* Mn4Hg2S5Se (P3m1): PBEsol energy of formation -0.29 eV/atom
* Hg$_{5}$CrNi$_{2}$O$_{8}$ (P4/mmm): LDA (remark: doubtful: it includes the strain energy of another functional's geometry) energy of formation -0.42 eV/atom
* HfRhCuZn (I$\bar{4}$m2): PBEsol energy of formation -0.44 eV/atom
* GaAlTe$_{2}$ (I4/mcm): r²SCAN energy of formation -0.34 eV/atom
* BaAg$_{2}$ (Cmmm): r²SCAN energy of formation -0.29 eV/atom
* Au$_{2}$CuIn (P4/mmm): MACE-MPA-0 (machine-learned potential) energy of formation -0.08 eV/atom
* MoW3S7Te (P3m1): rev-vdW-DF2 energy of formation -0.84 eV/atom
* Sn2Ge4SeTe5 (C2/m): PBEsol energy of formation -0.17 eV/atom
* Ti$_{2}$MnRh$_{2}$CoAl$_{2}$ (P$\bar{4}$m2): HSE06 energy of formation -0.70 eV/atom
* Cr$_{3}$NbHf$_{2}$N$_{6}$ (P3m1): PBEsol energy of formation -1.11 eV/atom
* SnGe$_{3}$Se$_{4}$ (Pmmm): PET-OMAD-S (machine-learned potential) energy of formation -0.28 eV/atom
* PbZn$_{4}$Te$_{5}$ (I$\bar{4}$m2): PET-OMat-S (machine-learned potential) energy of formation -0.40 eV/atom
* MgCo$_{2}$Sn (P4/mmm): LDA energy of formation -0.09 eV/atom
* BeZn$_{3}$Se$_{2}$Te$_{2}$ (Pmm2): PBEsol energy of formation -0.51 eV/atom
* Ni$_{4}$Sn$_{3}$Bi (Cm): PBEsol energy of formation -0.25 eV/atom
* ScRhPtSn (I$\bar{4}$m2): LAK (remark: doubtful: it includes the strain energy of another functional's geometry) energy of formation -0.87 eV/atom